Computed values

We ran PET-OMat-S+D3(BJ) (machine-learned potential) on Xe (Im-3m) (at 2 GPa) and found that its cell volume per atom is 44.6 Å3/atom.

We ran PET-MAD-S 1.6 (machine-learned potential) on Mg2CdZnS4 (Cm) (remark: without LO-TO splitting) and found that its highest optical phonon frequency at Γ is 355 1/cm.

We ran DFT-r2SCAN on CoHfSi (Pnma) ((001) in-plane biaxial strain of -2.4%) and found that its electronic density of states near the Fermi level (within about 0.4 eV) is 0.643 states/eV per atom, its E<sub>strain</sub> is 17.42 meV/atom and its mean in-plane stress (negative in compression) is -8.306 GPa.

We ran HSEsol on BeCaSbH (P3m1) and found that its CBM effective mass is 0.43 m₀.

When TiHfSe<sub>4</sub> (C2/m) is calculated with r2SCAN+rVV10, the cell parameter a is 13.81 Å, the cell parameter along the b axis is 3.659 Å, the lattice parameter c is 6.333 Å, the mass density is 6.329 g cm⁻³, the mean nearest-neighbour distance is 2.589 Å and the β angle of the conventional unit cell is 117.2 °.

When CoTa<sub>8</sub> (I4/mmm) is calculated with DFT-PBEsol (remark: without LO-TO splitting), the highest optical phonon frequency at Γ is 182 1/cm.

We ran DFT-HSE06 on HfTl<sub>2</sub>Cl<sub>4</sub>Br<sub>2</sub> (C2/m) and found that its cell volume per atom is 32.1 Å3/atom.

When Pd<sub>3</sub>Ru (Pm-3m) (cell parameters taken from FePd<sub>3</sub>) is calculated with LAK, the electronic density of states near the Fermi level (within about 0.2 eV) is 1.531 states/eV per atom.

When Mo<sub>2</sub>NbTa<sub>3</sub> (P4/mmm) is calculated with optB88-vdW, the electronic density of states near the Fermi level (within about 0.4 eV) is 0.982 states/eV per atom.

We ran DFT-PBEsol on Pd4S (P-421c) and found that its electronic density of states near the Fermi level (within about 0.4 eV) is 0.593 states/eV per atom.

We ran DFT-HSE06 on Pb<sub>7</sub>Se<sub>3</sub>Te<sub>4</sub> (R-3m) (under uniaxial strain of +0.8% in the [0001] direction) and found that its theoretical band gap is 0.97 eV.

We ran DFT-r2SCAN on HgN<sub>4</sub>H<sub>8</sub>Cl<sub>2</sub> (C2/m) and found that its cell volume per atom is 10.4 Å3/atom.

We ran PET-OMat-S (machine-learned potential) on InPd<sub>2</sub>Hf (P4/mmm) (under uniaxial strain of -1.5% in the [100] direction) and found that its lowest zone-center optical phonon frequency (negative if imaginary) is 78.78 1/cm.

We ran r2SCAN+D3(BJ) on C8H4F2O2 (C2/c) and found that its mean distance between the F site and its first-shell neighbors is 1.337 Å.

We ran MACE-MPA-0 (machine-learned potential) on Sn<sub>3</sub>AlY<sub>12</sub> (P4/mmm) (remark: without LO-TO splitting) and found that its highest optical phonon frequency at Γ is 169 1/cm.

We ran MACE-MPA-0 (machine-learned potential) on CoU<sub>2</sub>C<sub>2</sub> (I4/mmm) and found that its formation energy per atom is -0.22 eV/atom.

We ran r2SCAN+D3(BJ) on MoW<sub>2</sub>Se<sub>6</sub> (P-6m2) (pressurized to 1.5 GPa) and found that its relative volume change is -3.190 %.

When Ir7Fe2 (P-31m) is calculated with DFT-PBEsol (remark: not the ground state), the cell volume per atom is 13.4 Å3/atom.

When InBiOS<sub>2</sub> (P4/nmm) is calculated with BEEF-vdW (remark: doubtful), the hole conductivity effective mass (directional harmonic mean) is 1.182 m₀.

We ran DFT-r2SCAN on Cd<sub>3</sub>Mg<sub>2</sub>S<sub>5</sub> (I-4m2) and found that its arithmetic mean of the Voigt and Reuss shear moduli is 18.52 GPa, its E<sub>Hill</sub> is 50.38 GPa, its elastic tensor component C<sub>11</sub> is 91.72 GPa, its elastic tensor component C<sub>12</sub> is 36.30 GPa and its elastic tensor component C<sub>13</sub> is 53.24 GPa.

We ran DFT-HSE06 on Hf<sub>2</sub>CN (P4/mmm) (remark: doubtful: it includes the strain energy of another functional's geometry) and found that its relative energy vs. Pmm2 ordering is -1.119 meV/atom.

When ZrAuGa (P-6m2) is calculated with PET-MAD-S 1.6 (machine-learned potential), the bulk modulus B<sub>0</sub> is 135 GPa.

When Pd3Cu3Ga2 (Pmmm) is calculated with DFT (LDA), the formation energy per atom is -0.38 eV/atom.

When Cu<sub>5</sub>Si (C2/m) is calculated with PET-MAD-S 1.6 (machine-learned potential), the arithmetic mean of the Voigt and Reuss shear moduli is 55.81 GPa, the E<sub>Hill</sub> is 147.8 GPa, the ν<sub>H</sub> is 0.324, the polycrystalline P-wave velocity is 5.092 km/s, the aggregate shear-wave velocity V<sub>S</sub> is 2.597 km/s and the elastic-constant Debye temperature T<sub>D</sub> is 383.1 K.

When In<sub>2</sub>ScSiS<sub>2</sub> (C2/c) is calculated with revTPSS, the electronic density of states near the Fermi level (within about 0.4 eV) is 0.258 states/eV per atom.

We ran DFT-PBEsol on Ir<sub>2</sub>Ta (Fd-3m) (remark: without LO-TO splitting) and found that its highest optical phonon frequency at Γ is 301 1/cm.

We ran DFT-r2SCAN on Mn2CuCd (F-43m) and found that its cell volume per atom is 15.4 Å3/atom.

When SrLi<sub>2</sub>AsP (I4mm) is calculated with vdW-DF-C09, the cell volume per atom is 19.2 Å3/atom.

We ran DFT-HSE06 on AlCuCr (I4mm) (remark: not the ground state; doubtful) and found that its electronic density of states near the Fermi level (within about 0.2 eV) is 0.280 states/eV per atom and its average Fermi velocity is 4.589 10⁵ m/s.

We ran PET-OMat-S (machine-learned potential) on SnNiYLi (F-43m) and found that its polycrystalline P-wave velocity is 4.881 km/s, its aggregate shear-wave velocity V<sub>S</sub> is 2.896 km/s and its elastic-constant Debye temperature T<sub>D</sub> is 367.2 K.

When CaFe2B2 (I4/mmm) is calculated with SevenNet-l3i5 (machine-learned potential), the arithmetic mean of the Voigt and Reuss shear moduli is 51.86 GPa, the E<sub>Hill</sub> is 127.3 GPa, the highest phonon frequency at q = 0 for the cell used in the calculation is 588.5 1/cm, the ν<sub>H</sub> is 0.227, the polycrystalline P-wave velocity is 5.804 km/s and the aggregate shear-wave velocity V<sub>S</sub> is 3.449 km/s.

When wurtzite GaP (P63mc) (+3.38% shear strain between [1-100] and [11-20]) is calculated with GFN1-xTB (tight binding), the E<sub>strain</sub> is 3.174 meV/atom and the shear stress is 1.346 GPa.